Simulation summary

compound & space group & theory & result \\
\hline
C$_{16}$H$_{10}$Cu$_3$N$_7$S$_3$ & P1 & r2SCAN+rVV10 & mean atoms-in-molecules (AIM) basin volume for Cu 13.8 Å^3; mean atoms-in-molecules (AIM) basin volume for C 10.5 Å^3; mean atoms-in-molecules (AIM) basin volume for N 16.2 Å^3; mean atoms-in-molecules (AIM) basin volume for H 6.3 Å^3; mean atoms-in-molecules (AIM) basin volume for S 24.0 Å^3 \\
V5Cr4Mn & P4/mmm & r²SCAN & C$_{11}$ 261 GPa; C$_{12}$ 48.6 GPa; C$_{13}$ 58.5 GPa; C$_{33}$ 269 GPa; C$_{44}$ 45.2 GPa; C$_{66}$ 51.1 GPa \\